* VSnS₄ [#12], 2D sheet, 1 layer: HSE06+D3(BJ) (remark: doubtful) ionization potential (IP) 6.73 eV
* Sn2HfF8, neutral Sn vacancy in a sheet, 33-atom cell: PBEsol ionization potential (IP) 7.25 eV
* Rb₂K₂BeAs₂ [#166], (112̄0) slab, 14.2 Å film: HSE06 ionization potential (IP) 2.92 eV
* ZnVO3 [P-1], (001) surface, 19.9 Å film: PBEsol ionization potential (IP) 4.71 eV
* alpha-dirubidium telluride, (010) slab, 5.5 Å film: HISS ionization potential (IP) 3.08 eV [experiment: Rb2Te (phase not stated): ionisation energy = 3.7 eV (photoemission threshold)]
* In₈Te₅SeS₂, 2D sheet: HSE06 (remark: doubtful) ionization potential (IP) 6.12 eV
* HfSn4S9Se, neutral S vacancy (site 9 of 9) in a sheet, 30-atom cell: r2SCAN ionization potential (IP) 5.76 eV
* Sn2InSbSe5 [Cmc21], sheet, 2 layers: rVV10 ionization potential (IP) 4.72 eV
* SnTiO₃ [#11], (010) slab, 3.7 Å film: PBEsol ionization potential (IP) 6.09 eV
* bismuth orthoniobate (BiNbO₄) [#88], (101) slab, 9.6 Å film: PBEsol ionization potential (IP) 6.00 eV
* Mg₂Ga₂S₅ [#164], 2D sheet, 2 layers: LDA ionization potential (IP) 5.59 eV
* tetragonal caesium perrhenate [#141], (001) slab, 7.3 Å film: r2SCAN ionization potential (IP) 7.58 eV
* SrSn2Se3 [Pmc21], (010) surface, 11.0 Å film: HISS ionization potential (IP) 5.41 eV
* RbSr₂TaO₅ [#71], (010) slab, 6.2 Å film: r²SCAN+D3(BJ)-ATM ionization potential (IP) 4.90 eV
* Al₅PAsSb₃ [#44], (010) slab, 8.4 Å film: r2SCAN ionization potential (IP) 5.05 eV
* monoclinic sodium hexafluoroscandate, (001) slab, 16.2 Å film: r²SCAN-L ionization potential (IP) 7.43 eV
* α-HGaO2 [Pnma], (010) surface, 4.5 Å film: HSE12 ionization potential (IP) 10.06 eV
* pyrite-type PbO2 [Pa-3], (110) surface, 7.6 Å film: PBEsol ionization potential (IP) 7.00 eV
* Na2ThAs2 [P-3m1], (10-11) surface, 17.2 Å film: r²SCAN+SOC ionization potential (IP) 4.49 eV
* Al₂GaP₂As [#44], (010) slab, 7.8 Å film: rev-vdW-DF2 ionization potential (IP) 5.63 eV
* Mo₂SSe₂Te [#8], 2D sheet, 3 layers: r²SCAN+rVV10 (remark: doubtful) ionization potential (IP) 4.57 eV
* chromium antimony trisulfide (CrSbS₃) [#62], (001) slab, 18.8 Å film: mBEEF ionization potential (IP) 5.69 eV
* KIrS₂ [#164], (112̄0) slab, 7.3 Å film: optB88-vdW ionization potential (IP) 3.67 eV
* Bi₂Sb₄S₃Te₆ [#8], 2D sheet, 2 layers: HSE06+D3 ionization potential (IP) 5.31 eV
* SrSiAs₂ [#122], (110) slab, 12.6 Å film: MS2 ionization potential (IP) 4.21 eV
* Mg2Cd3Te5 [I-4m2], (100) surface, 6.9 Å film: PBEsol ionization potential (IP) 5.36 eV
* Bi₂PoSe₂ [#160], 2D sheet, 1 layer: TASK (remark: doubtful) ionization potential (IP) 6.19 eV
* InAl₂P₃ [#9], (010) slab, 17.8 Å film: N12 ionization potential (IP) 5.33 eV
* Ga₂PSb [#122], (110) slab, 4.1 Å film: PBEsol ionization potential (IP) 5.17 eV
* Cs₂PbSn₂Te₄ [#12], (010) slab, 4.4 Å film: HSE03 ionization potential (IP) 4.75 eV
* Rb₄BeP₂ [#166], (112̄0) slab, 8.6 Å film: HSE06 ionization potential (IP) 2.75 eV
* Zn₃Se₂Te [#9], (010) slab, 18.4 Å film: HSE12 ionization potential (IP) 6.22 eV